compound, space group, functional, result, lab value
K2Sn2O3 (potassium tin oxide), "Pmmn, orthorhombic", r2SCAN+rVV10, ρ 4.23 g cm⁻³; energy relative to competing phases -47 meV per atom; cohesive energy of the solid 4.11 eV/atom, "K2Sn2O3 (rhombohedral, R-3m): density 3.98 g/cm³"
K7Mg6CdH8F13, P-4m2, r2SCAN, ρ 2.89 g cm⁻³; energy relative to competing phases 49 meV per atom; cohesive energy of the solid 3.63 eV/atom; density of states at the Fermi level 0.01 per eV per atom, -
Ti2CTe2, "R-3m, rhombohedral", optB86b-vdW, ρ 6.34 g cm⁻³; energy relative to competing phases 95 meV per atom; density of states at the Fermi level 0.90 per eV per atom, -
ZnGa2GeN4, "Pmn21, orthorhombic", r2SCAN, ρ 6.07 g cm⁻³; energy relative to competing phases -1 meV per atom; cohesive energy of the solid 4.24 eV/atom, -
Hf2MoO6 (hafnium molybdenum oxide), "Pbcn, orthorhombic", r2SCAN+U, ρ 8.40 g cm⁻³; energy relative to competing phases 55 meV per atom, -
Tl2CaO2, P-3m1, r2SCAN, ρ 8.16 g cm⁻³; cohesive energy of the solid 4.09 eV/atom, -
TiBr2, P63/mmc, r2SCAN+D4, ρ 4.74 g cm⁻³; energy relative to competing phases 50 meV per atom, "TiBr2 (CdI2 type, P-3m1): density 4.66 g/cm³ (X-ray diffraction)"
SbI2, Fd-3m, r2SCAN+rVV10, ρ 4.21 g cm⁻³; energy relative to competing phases 382 meV per atom; cohesive energy of the solid 1.84 eV/atom; density of states at the Fermi level 0.61 per eV per atom, -
Ag2Mg2CdTe4 (silver magnesium cadmium telluride), "P-3m1, trigonal", r2SCAN+rVV10, ρ 6.35 g cm⁻³; energy relative to competing phases 66 meV per atom; cohesive energy of the solid 2.90 eV/atom, -
NaAl4W3Re4O27, "Pc, monoclinic", r2SCAN, ρ 6.11 g cm⁻³; energy relative to competing phases 46 meV per atom; cohesive energy of the solid 6.06 eV/atom; density of states at the Fermi level 0.10 per eV per atom, -
TaVSi (tantalum vanadium silicide), "Pnma, orthorhombic", r2SCAN, ρ 9.94 g cm⁻³; energy relative to competing phases -55 meV per atom; cohesive energy of the solid 6.45 eV/atom; density of states at the Fermi level 0.36 per eV per atom, -
La2ZnO4 (lanthanum zinc oxide), "Pnma, orthorhombic", r2SCAN, ρ 5.61 g cm⁻³; energy relative to competing phases 37 meV per atom; cohesive energy of the solid 6.02 eV/atom, -